Within GLLB-SC, Cd2Zn6S6TeSe (Pm) is found to have a hole effective mass m$_h$* harmonically averaged over directions of 0.359 m_e.
Within DFT-HSE06, a boron dopant on a carbon site (site 1 of 6) in TiSi$_5$C$_6$ (P3m1) (x_B = 16.7%) is found to have a computed largest eigenvalue gap in the neighborhood of the Fermi level of 0.254 eV, a computed gap between the highest occupied and lowest unoccupied levels of 0.254 eV, a total magnetic moment per cell of 1 μ_B and a highest spin magnetic moment among all atomic sites of 0.504 μ_B.
A phosphorus dopant on a sulfur site (next to 3 Cr and 1 Cu) in thiospinel CuCr$_4$FeS$_8$ (x_P = 12.5%) was studied in PBE+D2 (remark: not the ground state), where its DOS near E$_F$ (about ±0.4 eV) equals 0.505 states/eV per atom, its spin polarisation near the Fermi level equals -5.89 %, its total magnetic moment per cell equals 13.71 μ_B and its highest spin magnetic moment among all atomic sites equals 2.777 μ_B.
Within DFT-PBEsol, an iodine dopant on a selenium site in rock-salt PbSe (1-in-16 replacement) is found to have a computed gap between the highest occupied and lowest unoccupied levels of 0.000 eV and a computed largest eigenvalue gap in the neighborhood of the Fermi level of 0.259 eV. In the lab, undoped PbSe (halite, Fm-3m) shows a band gap of 0.27 eV.